With r2SCAN ΔSCF on r2SCAN+rVV10 geometries, we obtain for a surface O atom (bonded to 3 Hf, and to Mg of the adsorbate; 0.6 Å below the adsorbate-free surface's top heavy atom; one of 2 alike) beside intact adsorbed MgCp2 on clean monoclinic HfO2(-111) slab (coverage 0.76 × 10¹⁴ cm⁻²) (remark: its lab check passed, but had no case like this; partly dissociated, with a bond stretched by over 18%) an O 1s BE (vs. E_vac of the adsorbate-free surface, one-point calibration to experiment) of 535.14 eV, an O 1s core-level shift with respect to the substrate line of -0.34 eV, a ΔBE_initial(O 1s) vs. substrate peak of -0.35 eV and a relaxation contribution to the O 1s chemical shift with respect to the substrate peak of 0.01 eV.